Calculated properties

1. Y2CuAl3 [Cm]: MACE-MPA-0 (machine-learned potential) softest optical mode frequency at q = 0 (negative if unstable) 70.29 cm⁻¹
2. Co2 Fe1 Pt1 [I-4m2]: PET-OMat-S (machine-learned potential) softest optical mode frequency at q = 0 (negative if unstable) 125.7 cm⁻¹
3. Co5 Mn1 Ti4 [P4/mmm]: GGA-PBEsol softest optical mode frequency at q = 0 (negative if unstable) 73.27 cm⁻¹
4. Ag3 W5 [Immm]: GGA-PBEsol softest optical mode frequency at q = 0 (negative if unstable) 41.01 cm⁻¹
5. Co1 Hf1 Sc1 Zn1 [P4mm]: GGA-PBEsol softest optical mode frequency at q = 0 (negative if unstable) 113.3 cm⁻¹
6. Pt2 Ru1 Sc3 [P4/mmm]: PET-OMAD-S (machine-learned potential) softest optical mode frequency at q = 0 (negative if unstable) 74.67 cm⁻¹
7. Mn2 Sb1 Ti1 [Fm-3m]: r²SCAN (remark: doubtful) softest optical mode frequency at q = 0 (negative if unstable) 158.6 cm⁻¹
8. Cr5 Ir1 [P4/mmm]: GGA-PBEsol softest optical mode frequency at q = 0 (negative if unstable) 107.6 cm⁻¹